According to BEEF-vdW, monoclinic Hf2ZrTe3S2Se in Cm has an average volume per atom of 30 Å^3/atom. According to PBEsol, tetragonal CaYPt2 in P4/mmm (remark: without LO-TO splitting) has a highest optical phonon frequency at Γ of 237 cm⁻¹. At the r²SCAN level, orthorhombic Ga4AlSb5 in Imm2 shows an E_f of -0.2 eV atom⁻¹. At the LDA level, trigonal MgTlSbCl6 in P312 shows a calculated lowest direct bandgap of 3.071 eV. At the HSE06 level, hexagonal Ca3SeC3 in P-6m2 shows a calculated bandgap energy of 1.9 eV. According to r2SCAN+D3(BJ), rhombohedral Se4O9 in R-3 ((0001) biaxial strain, ε = -3%) has a lowest zone-centre optic mode frequency (negative when imaginary) of 78.94 cm⁻¹. At the PBEsol level, trigonal Ta6CN2 in P-31m shows a N(E) within ~0.2 eV of EF of 0.318 states/eV per atom, a Hill shear modulus of 145.5 GPa, a Young's modulus E in the Hill approximation of 375.4 GPa, an elastic tensor component C11 of 477.0 GPa, an elastic tensor component C12 of 202.1 GPa and an elastic tensor component C13 of 206.1 GPa. According to HSE06, Hf2SeS in Imma has a N(E) within ~0.2 eV of EF of 0.242 states/eV per atom, a Hill shear modulus of 75.25 GPa, a Young's modulus E in the Hill approximation of 185.0 GPa, a VRH Poisson's ratio of 0.230, an isotropic aggregate VP of 4.536 km s⁻¹ and a vt (polycrystal) of 2.687 km s⁻¹.